DFT results

- bilayer of H-WSeTe (Se-W-Te from the bottom) sliding from AbA BcB to AbA CaC stacking, sites labeled bottom to top, uppercase for anions and lowercase for cations: rev-vdW-DF2 (remark: not checked against measurements; sensitive to the choice of valence shells) interlayer binding energy (in AbA BcB stacking) 23.24 meV/Å², sliding barrier (out of AbA BcB stacking) 22.92 meV per unit cell, sliding barrier per area (out of AbA BcB stacking) 2.271 meV/Å², sliding barrier (out of AbA CaC stacking) 14.30 meV per unit cell, peak interlayer shear stress (out of AbA BcB stacking) 556 MPa
- a bilayer of PtSSe (S-Pt-Se from the bottom) on ZrS2 sliding from AbC AcB to AbC BaC stacking, sites lettered from the bottom, anions in capitals, strained to a common lattice: rev-vdW-DF2 (remark: not checked against measurements; sensitive to the choice of valence shells) interlayer binding energy (in AbC AcB stacking) 19.31 meV/Å², sliding barrier (out of AbC AcB stacking) 20.36 meV per unit cell, sliding barrier per area (out of AbC AcB stacking) 1.772 meV/Å², sliding barrier (out of AbC BaC stacking) 11.94 meV per unit cell, peak interlayer shear stress (out of AbC AcB stacking) 383 MPa
- 5-layer stack of BN in Ab Bc Ab Ca Ac stacking, sites labeled bottom to top, uppercase for anions and lowercase for cations: rev-vdW-DF2 (remark: not checked against measurements; this method probably binds layers somewhat too strongly) interlayer binding energy (per interface) 21.28 meV/Å²
- bilayer of GaSe-type GaInS2 (S-In-Ga-S from the bottom) on ZrS2 sliding from AbC AccA to AbC BaaB stacking, bottom-up stacking notation, uppercase anions, strained into a commensurate 1×1 cell: rev-vdW-DF2 (remark: not checked against measurements; this method probably binds layers somewhat too strongly) interlayer binding energy (in AbC AccA stacking) 17.49 meV/Å², sliding barrier (out of AbC AccA stacking) 20.55 meV per unit cell, sliding barrier per area (out of AbC AccA stacking) 1.738 meV/Å², sliding barrier (out of AbC BaaB stacking) 6.52 meV per unit cell
- a stack of MoSe2, WSe2 and WSe2 (bottom to top) in AbA BcB CbC stacking, sites lettered from the bottom, anions in capitals, strained to a common lattice: rev-vdW-DF2 (remark: not checked against measurements; sensitive to the choice of valence shells) interlayer binding energy (per interface) 22.71 meV/Å²
- single-layer ZrSe2 stacked on polar single-layer Al2Se3 with the α-In2Se3 structure, 1×1 on 1×1, polar layer lattice-matched by strain and polarized toward ZrSe2, contact on its tetrahedral side: rev-vdW-DF2 (remark: not checked against measurements; rough, as the gap is nearly or fully closed; sensitive to the choice of valence shells) interlayer binding energy 19.09 meV/Å², interlayer spacing between the facing atomic planes 3.080 Å
- 5-layer stack of H-MoTe2 in AbA BcB CaC AbA BcB stacking, sites labeled bottom to top, uppercase for anions and lowercase for cations: optB86b-vdW (remark: not checked against measurements; sensitive to the choice of valence shells) interlayer binding energy (per interface) 24.94 meV/Å²
- HfSSe (S-Hf-Se from the bottom) on ZrS2 bilayer sliding from AbC AcB to AbC BaC stacking, bottom-up stacking notation, uppercase anions, strained into a commensurate 1×1 cell: rev-vdW-DF2 (remark: not checked against measurements; sensitive to the choice of valence shells) interlayer binding energy (in AbC AcB stacking) 17.82 meV/Å², sliding barrier (out of AbC AcB stacking) 12.50 meV per unit cell, sliding barrier per area (out of AbC AcB stacking) 1.073 meV/Å², sliding barrier (out of AbC BaC stacking) 11.19 meV per unit cell, peak interlayer shear stress (out of AbC AcB stacking) 251 MPa
- 5-layer WSe2 with AbA CaC AcA CbC BcB stacking, sites labeled bottom to top, uppercase for anions and lowercase for cations: rev-vdW-DF2 (remark: not checked against measurements; sensitive to the choice of valence shells) interlayer binding energy (per interface) 22.79 meV/Å²
- 5-layer MoS2 in AbA BcB CaC BcB CaC stacking, sites labeled bottom to top, uppercase for anions and lowercase for cations: rev-vdW-DF2 (remark: not checked against measurements; this method probably binds layers somewhat too strongly) interlayer binding energy (per interface) 22.66 meV/Å²
- monolayer HfSe2 on a polar monolayer of α-In2Se3-type Al2Se3, 1×1 on 1×1 cells, the polar layer strained to fit, the polar layer's dipole away from HfSe2, which lies on its sixfold side: rev-vdW-DF2 (remark: not checked against measurements; sensitive to the choice of valence shells) interlayer binding energy 19.02 meV/Å², interlayer spacing between the facing atomic planes 3.090 Å
- 2L-CdBr2 (antiparallel, AbC AcB → AbC BaC sliding), sites labeled bottom to top, uppercase for anions and lowercase for cations: rev-vdW-DF2 (remark: not checked against measurements; sensitive to the choice of valence shells) interlayer binding energy 12.32 meV/Å², sliding barrier 13.50 meV per unit cell, sliding barrier per area 0.984 meV/Å², peak interlayer shear stress 215 MPa
- AbA BcB CaC AbA homostructure of 4 WS2 monolayers, sites labeled bottom to top, uppercase for anions and lowercase for cations: rev-vdW-DF2 (remark: not checked against measurements; this method probably binds layers somewhat too strongly) interlayer binding energy (per interface) 22.50 meV/Å²
- bilayer of H-MoSeTe (Se-Mo-Te from the bottom) sliding from AbA BaB to AbA CbC stacking, sites labeled bottom to top, uppercase for anions and lowercase for cations: rev-vdW-DF2 (remark: not checked against measurements; sensitive to the choice of valence shells) interlayer binding energy (in AbA BaB stacking) 23.90 meV/Å², sliding barrier (out of AbA BaB stacking) 35.68 meV per unit cell, sliding barrier per area (out of AbA BaB stacking) 3.546 meV/Å², sliding barrier (out of AbA CbC stacking) 4.07 meV per unit cell, peak interlayer shear stress (out of AbA BaB stacking) 695 MPa
- single-layer GaSe stacked on polar single-layer Al2Se3 with the α-In2Se3 structure, cells: 1×1 on 1×1, strained to fit: polar layer, polar-layer dipole: away from GaSe, contact side: sixfold (CN = 6): optB86b-vdW (remark: not checked against measurements; sensitive to the choice of valence shells) interlayer binding energy 19.51 meV/Å², interlayer spacing between the facing atomic planes 3.180 Å
- bilayer of GaSe-type Ga2SSe (Se-Ga-Ga-S from the bottom) on GaSe sliding from AbbA BaaB to AbbA CbbC stacking, bottom-up stacking notation, uppercase anions, strained into a commensurate 1×1 cell: r2SCAN+rVV10 (remark: not checked against measurements) interlayer binding energy (in AbbA BaaB stacking) 15.04 meV/Å², sliding barrier (out of AbbA BaaB stacking) 14.42 meV per unit cell, sliding barrier per area (out of AbbA BaaB stacking) 1.212 meV/Å², sliding barrier (out of AbbA CbbC stacking) 10.74 meV per unit cell
- bilayer of HfSSe (S-Hf-Se from the bottom) on GaSe sliding from AbbA BcA to AbbA CaB stacking, bottom-up stacking notation, uppercase anions, strained into a commensurate 1×1 cell: r2SCAN+rVV10 (remark: not checked against measurements) interlayer binding energy (in AbbA BcA stacking) 15.95 meV/Å², sliding barrier (out of AbbA BcA stacking) 19.14 meV per unit cell, sliding barrier per area (out of AbbA BcA stacking) 1.597 meV/Å², sliding barrier (out of AbbA CaB stacking) 7.22 meV per unit cell
- 4-layer GaSe slab in the AbbA/BccB/CbbC/BccB stacking order, sites labeled bottom to top, uppercase for anions and lowercase for cations: rev-vdW-DF2 (remark: not checked against measurements; sensitive to the choice of valence shells) interlayer binding energy (per interface) 15.53 meV/Å²
- bilayer of α-In2Se3-type Al2Te3 (fourfold side down) sliding from AbBcA BcCaB to AbBcA CaAbC stacking, sites labeled bottom to top, uppercase for anions and lowercase for cations: optB86b-vdW (remark: not checked against measurements; rough, as the gap is nearly or fully closed; sensitive to the choice of valence shells) interlayer binding energy (in AbBcA BcCaB stacking) 19.89 meV/Å², peak interlayer shear stress (out of AbBcA BcCaB stacking) 351 MPa
- an antiparallel bilayer of GaSe-type InS on SnSe2 sliding from AbC AccA to AbC BaaB stacking, sites lettered from the bottom, anions in capitals, strained to a common lattice: rev-vdW-DF2 (remark: not checked against measurements; sensitive to the choice of valence shells) interlayer binding energy (in AbC AccA stacking) 16.35 meV/Å², sliding barrier (out of AbC AccA stacking) 18.57 meV per unit cell, sliding barrier per area (out of AbC AccA stacking) 1.440 meV/Å², sliding barrier (out of AbC BaaB stacking) 15.36 meV per unit cell, peak interlayer shear stress (out of AbC AccA stacking) 300 MPa
- parallel bilayer MoSi2N4, AbBcBbA BcCaCcB → AbBcBbA CaAbAaC sliding, strain: +2% biaxial, stacking order: bottom → top, anions: uppercase: optB86b-vdW (remark: not checked against measurements; this method probably binds layers somewhat too strongly) interlayer binding energy 26.82 meV/Å², sliding barrier 13.72 meV per unit cell, sliding barrier per area 1.807 meV/Å²
- a bilayer of MoSSe (Se-Mo-S from the bottom) on MoSSe (S-Mo-Se from the bottom) sliding from AbA BcB to AbA CaC stacking, at -2% biaxial strain, sites lettered from the bottom, anions in capitals: optB86b-vdW (remark: not checked against measurements; sensitive to the choice of valence shells) interlayer binding energy 24.96 meV/Å², sliding barrier 13.17 meV per unit cell, sliding barrier per area 1.523 meV/Å², peak interlayer shear stress 422 MPa
- parallel bilayer of boron phosphide sliding from Ab Bc to Ab Ca stacking, sites labeled bottom to top, uppercase for anions and lowercase for cations: optB86b-vdW (remark: not checked against measurements; this method probably binds layers somewhat too strongly) interlayer binding energy 22.15 meV/Å², sliding barrier 10.70 meV per unit cell, sliding barrier per area 1.198 meV/Å²
- WSSe bilayer on the AbA BcB-to-AbA CaC sliding path, upper layer Se-W-S and lower layer S-W-Se (bottom to top), strain: +4% biaxial, stacking order: bottom → top, anions: uppercase: rev-vdW-DF2 (remark: not checked against measurements; sensitive to the choice of valence shells) interlayer binding energy 21.47 meV/Å², sliding barrier 17.30 meV per unit cell, sliding barrier per area 1.766 meV/Å², peak interlayer shear stress 461 MPa